stepped Cl-covered Si(001)-(2×1) with SB steps of the rebonded type, reaction H2(g) + Cl* → H* + HCl(g) (exchange with a surface group; the two bonds swap partners) at a surface Si atom that is rebonded to a step, cell cross-section 4.73 nm² parallel to the surface; r²SCAN+rVV10; zero-point correction to Ea from the adsorbed state 0.02 eV; ZPE(TS) − ZPE(separated reactants) 0.08 eV; ZPE correction to the adsorption energy of the unreacted adsorbed state 0.07 eV; zero-point energy correction to the reaction energy from the separated reactants to the separated products 0.08 eV
Pd5CdAs in P4/mmm, r2SCAN structure; PBEsol; G/A (ballistic) across (001) 0.563 ×10¹⁵ S/m²; G/A (ballistic) across (100) 0.443 ×10¹⁵ S/m²; G/A (ballistic) across (110) 0.488 ×10¹⁵ S/m²; G/A (ballistic) across (101) 0.498 ×10¹⁵ S/m²; G/A (ballistic) across (111) 0.499 ×10¹⁵ S/m²
gaseous WH2Cl3⁺, singlet, cation of: trichlorodihydridotungsten; B2GP-PLYP-D3(BJ)//ωB97X-D3(BJ); electronic energy difference (triplet minus singlet) 0.52 eV
reaction SrF2(g) + e⁻ → SrF(g) + F⁻(g); CCSD(T)//ωB97X-D3(BJ) (remark: not checked against measurements); thermodynamic threshold (T = 0 K) 2.53 eV
isolated B⁰–Cl⁰ atom pair, state: lowest found, energy reference: free atoms; scalar-relativistic PBE0 (remark: not checked against measurements); interaction energy at a separation of 0.3 Å 922.3 eV; interaction energy at a separation of 0.35 Å 641.5 eV; interaction energy at a separation of 0.4 Å 458.0 eV; interaction energy at a separation of 0.45 Å 335.9 eV; interaction energy at a separation of 0.5 Å 253.3 eV; interaction energy at a separation of 0.6 Å 155.5 eV
hydroxylated m-HfO2(-111) termination (per nm²: 2.3 terminal OH, 2.3 μ-OH, 2.3 H2O), O atom (in C2H3O2; bonded to C, and to Hf of the surface) of reacted acetic acid (split into C2H3O2 (on Hf) and H (on O)), 0.76 nm⁻² coverage; r²SCAN ΔSCF on r²SCAN+rVV10 geometries (remark: its lab check passed, but had no case like this; other products may be lower); O 1s binding energy (referenced to the vacuum level of the adsorbate-free surface, calibrated to one measured line) 536.62 eV; ΔEB(O 1s) relative to the substrate line 1.89 eV; initial-state contribution to the O 1s core-level shift relative to the substrate peak 0.82 eV; final-state component of the O 1s CLS (referenced to the substrate line) 1.07 eV
Li interstitial within a freestanding 2H-MoSe2 monolayer; HSE06; most stable charge state for EF at midgap 0.00 e; highest stable charge state 0.00 e; lowest accessible stable charge state q -1 e
uncharged aqueous species [Pb(OH)2(H2O)2], distorted seesaw, singlet; B3LYP-D4/C-PCM with no outer waters; bond distance between lead and the hydroxyl oxygen 2.248 Å; shortest Pb–Ow bond distance 2.726 Å; length of the longest lead–water bond 2.742 Å
thermal ALD of Ir on Ir(211) from Ir(CH2CHCH2)(CO)3, then HCOOH, doses: 10 Pa for 2 s then 100 Pa for 10 s, with 5 s purges; a mean-field microkinetic model on RPBE//rev-vdW-DF2 (worse than guessing on published processes) (remark: this model missed its lab check; every site acts as a step edge in the model; the precursor already loosens a ligand as it lands; the model has no sink for the precursor's carbon, so any that stays limits growth; unlimited, CVD-like growth from an endless supply of gas, with solid C favoured); net Ir deposition per ALD cycle at 100 °C 3.7 atoms/nm²; net Ir deposition per ALD cycle at 400 °C 0.20 atoms/nm²
amorphous InGaZnO4 (cooled at 3 K/ps), In atom (bonded to 6 O; 3.42 Å from the defect) at an O vacancy (charge 0; the missing O was bonded to 1 In, 1 Ga and 1 Zn; nearest metals Ga at 1.5 Å, Zn at 1.8 Å, In at 1.8 Å, In at 3.4 Å and Zn at 3.4 Å); r2SCAN (remark: such values missed their lab check, which had only other elements; a learned potential made the glass); ¹¹⁵In NMR quadrupolar coupling parameter C_Q 343 MHz; EFG asymmetry parameter η 0.31
Ru (0001), bare, H2 adsorbed on a full inhibitor layer of acetic acid (bound by AcOH → C2H3O2* + ½ H2; 7.6 per nm²), cell footprint 1.57 nm²; rev-vdW-DF2//r²SCAN+rVV10 (remark: r2SCAN+rVV10 missed its lab check on layers' densities and losses; includes a rearrangement of the surface); E_ads of the molecule (negative = bound) -0.01 eV
bare Ru(0001) versus bare amorphous Al2O3, initial uptake of bis(ethylcyclopentadienyl)ruthenium after the inhibitor (dimethylamino)trimethylsilane (100 Pa; a layer with a one-molecule gap in each cell wherever it stays, which leaves bare Al2O3 with none), precursor pressure of 10 Pa; transition-state theory on r²SCAN+rVV10 (no better than guessing on published processes) (remark: this method missed its lab check on sticking probabilities; first steps on ideal surfaces, not a film's selectivity; one patch of a glass that a learned potential made; the limits are for a further step that takes 1 s or no time; this approach missed its lab check on selectivity; uptake on Ru(0001) may be too high; uptake on bare Al2O3 may be too high); lower limit of log10 of the uptake rate on Ru(0001) over that on bare Al2O3 (150 °C) 0.0; lower limit of log10 of the uptake rate on Ru(0001) over that on bare Al2O3 (250 °C) 0.0; lower limit of log10 of the uptake rate on Ru(0001) over that on bare Al2O3 (350 °C) 10.3; upper limit of log10 of the uptake rate on Ru(0001) over that on bare Al2O3 (150 °C) 20.2; upper limit of log10 of the uptake rate on Ru(0001) over that on bare Al2O3 (250 °C) 19.8; upper limit of log10 of the uptake rate on Ru(0001) over that on bare Al2O3 (350 °C) 19.4
Ru_Pt in Pt(111) (site depth 4.6 Å); rev-vdW-DF2 (remark: this method missed its lab check on pure metals); E_sub (Ru replacing Pt, solid Ru and Pt as references) 0.00 eV
gas-phase reaction Si(CH3)3(OCH(CH2N(CH3)2)(CH3)) → CH3N(CH3)CH2C(CH3)O + SiH(CH3)3; rev-vdW-DF2//PBE0-D3(BJ) (remark: not checked against measurements); 298 K enthalpy of reaction 146.0 kJ mol⁻¹
Ca1 Ge2 Pt1 in Immm, no. 71, r2SCAN-relaxed structure, a < b < c; LAK; G/A (ballistic) across (111) 0.392 ×10¹⁵ S/m²
gas-phase reaction Ru(tmm)(CO)2 + Si(OOH)(OSiH3)3 → RuH(OOSi(OSiH3)3)(tmm)(CO)2, second reactant: a molecular model of a hydroperoxide; surface modeled: silica; tmm: trimethylenemethane; ωB97X-D3(BJ) (remark: a species has a lower, rearranged form); r(H···O) in the product (cleaved bond) 2.37 Å; residual H···O Mayer bond order in the product after cleavage of that bond 0.03; length of the newly formed Ru–H bond in the product 1.64 Å; Mayer's bond order for the new ruthenium-hydrogen bond in the reaction product 0.60; length of the newly formed Ru–O bond in the product 2.05 Å; Mayer's bond order for the new ruthenium-oxygen bond in the reaction product 0.52
single Cr atom on freestanding h-BN monolayer with a 21.8° tilt grain boundary of pentagon-heptagon (5-7) pairs containing N-N bonds, at its adsorption site for approach from above, sheet supercell of 96 atoms; r²SCAN+rVV10 (remark: the cell has a second, opposite boundary); highest occupied eigenvalue aligned to the electrostatic vacuum potential on the atom's side -3.69 eV; LUMO level, with the atom-side vacuum level as zero -2.24 eV
substitutional P on the Si site at the Σ3 (112)[1-10] symmetric tilt grain boundary in CoSi2 (fluorite structure), areal solute density 1/1.04 nm⁻²; r2SCAN (remark: not checked against measurements); solute segregation energy to the energetically preferred site from a substitutional site in bulk CoSi2 (negative if bound) -0.02 eV
tetragonal (P42/nmc) HfO2 with Ce on 12.5% of the cation sites, clamped to the polar phase's (111) plane at +2% biaxial strain, in its own lowest orientation, one quasi-random Hf28Ce4O64 cell; LDA (remark: the same calculation in r2SCAN+rVV10 missed its lab check; the tetragonal cell is distorted, and is tetragonal only on average); one third of the trace of the static dielectric tensor at fixed strain 32.3; clamped out-of-plane static dielectric constant, with the fourfold axis tilted about 55° from the normal 27.0; lowest principal static dielectric constant at constant strain 24.1; intermediate principal static dielectric constant (strain-clamped) 31.8; largest principal low-frequency dielectric constant, clamped (fixed strain) 41.1
amorphous indium-zinc oxide (1:2 In:Zn), O atom (bonded to 1 In and 3 Zn; 3.23 Å from the defect) at an O vacancy (charge 0; the missing O was bonded to 1 In and 3 Zn; nearest metals In at 1.3 Å, Zn at 1.7 Å, Zn at 2.4 Å, Zn at 2.6 Å and Zn at 3.5 Å); r2SCAN (remark: such values missed their lab check; a learned potential made the glass); ¹⁷O NMR quadrupolar coupling parameter C_Q -2.98 MHz; EFG asymmetry parameter η 0.29
amorphous InGaZnO_x (In/Ga/Zn molar ratio 2/1/1), In atom (bonded to 6 O; 3.60 Å from the defect) at interstitial H (charge -1; as H on metal; nearest metals Ga at 1.6 Å, Zn at 2.4 Å, In at 2.7 Å, In at 3.3 Å and In at 3.3 Å); LAK on r²SCAN geometries (remark: such values missed their lab check, which had only other elements; a learned potential made the glass; usually not the lowest form at this charge); ¹¹⁵In NMR quadrupolar coupling parameter C_Q -167 MHz
TaN in P-6m2; PBEsol on rescaled r²SCAN geometries (remark: not checked against measurements); area-normalised bulk conductance in the ballistic limit ([11-20] direction, 300 K) 0.0464 ×10¹⁵ S/m²
surface reaction CH3CHNHCH3_ads → CH3CNHCH3_ads + H_ads on NiSi(111), Ni/Si termination; rev-vdW-DF2 (remark: this method missed its lab check; the barrier may be too low, as DFT didn't follow the whole path); forward activation barrier from the adsorbed reactant 1.17 eV
zinc-blende gallium antimonide, Te_Sb, charge state +1, free-carrier scattering neglected; PBEsol (partly with r²SCAN force constants) + T-matrix and Boltzmann transport (remark: the same calculation in r2SCAN missed its lab check on dopants that give free carriers; the defect's scattering is probably a little low; the host's gap nearly or wholly closes in this functional); phonon thermal conductivity at 300 K and a defect density of 1 × 10¹⁷ cm⁻³ 29.9 W/m·K; lattice component of the thermal conductivity at 300 K with 1 × 10¹⁸ defects per cm³ 29.9 W/m·K; κph (T = 300 K, n_def = 1 × 10¹⁹ cm⁻³) 29.5 W/m·K; lattice thermal conductivity κL (300 K, 1e20 defects/cm³) 26.5 W/m·K; 300 K lattice thermal conductivity at a defect density of 1E21 cm-3 16.3 W/m·K
initially bare RuAl(110), after adsorbing 4.0 Br per nm², 1.00 nm² cell; r²SCAN+rVV10 (remark: r2SCAN+rVV10's magnetism here may be an artefact); mean Bader charge (added Br bonded to 1 Al and 2 Ru) -0.54 e; mean Br-Ru bond length (added Br bonded to 1 Al and 2 Ru) 2.613 Å; mean Br-Al bond length (added Br bonded to 1 Al and 2 Ru) 2.600 Å
I-covered Ag(111) at a coverage of 4.6 I atoms/nm², starting from the clean surface, reaction I(g) → I(surface), simulation cell with a 0.86 nm² cross-section parallel to the surface; rev-vdW-DF2//r²SCAN+rVV10 (remark: r2SCAN+rVV10 missed its lab check); mean energy of reaction for building up this coverage from zero -2.68 eV
Ni_6 on TiN(111) whose next N layer is fully replaced by O, most stable cluster geometry obtained, surface reaction not included; r²SCAN+rVV10 (remark: this method missed its lab check; rests on an intact structure that is metastable against reacting with the surface; an idealized termination); fragmentation energy, N → 4 + 2 atoms, both fragments adsorbed 1.79 eV
fluorinated (010)-oriented beta-phase Ga2O3, fluorine areal density 11.6×10¹⁴ cm⁻², reaction GaH* + 2 F* → Ga vacancy + GaHF2(g) at a top Ga atom (originally bonded to 3 F and 2 O), simulation cell with a 1.37 nm² cross-section parallel to the surface; ωB97M-V//r²SCAN+rVV10 (remark: not checked against measurements; a state may be metastable; the surface is metastable, as it has a lower form); desorption energy of the etching product 4.30 eV
4H-silicon carbide in P6_3mc, no. 186, Se_C, C(h) site, total magnetization 0 μ_B (q = +2) and 1 μ_B (q = +1); r²SCAN + one-dimensional multiphonon theory with HSE06 coupling (remark: other routes probably dominate; such values missed their lab check badly, and real capture can be far faster); direct MPE hole capture cross section at 300 K (initial charge +1) 2.9e-24 cm²
W (110), bare, reaction AlMe3 → C3H8Al* + H* (by C-H scission; AlMe3 = trimethylaluminium) at a full inhibitor layer of bis(dimethylamino)dimethylsilane (bound by SiMe2(NMe2)2 → SiC4H12N* + C2H6N*; 1.3 per nm²), cell footprint 1.48 nm²; optB88-vdW//r²SCAN+rVV10 (remark: not checked against measurements); ΔE, separated reactants → adsorbed products -0.86 eV
formation of the I⁺ fragment ion from gaseous SiH2FI⁺ by neutral loss of SiH2F; ωB97M-V//ωB97X-D3(BJ) (remark: not checked against measurements); dissociation energy (T = 0 K) 3.91 eV
gaseous BF2(OH2), name: aquadifluoroboron; CCSD(T)//ωB97X-D3(BJ) (remark: not checked against measurements); vertical ionisation energy (VIE) 8.11 eV; IE_ad 5.70 eV; adiabatic electron affinity (anion is a weakly bound complex of fragments) 1.59 eV; vertical detachment energy (VDE) of the anion as a loosely bound fragment complex 2.36 eV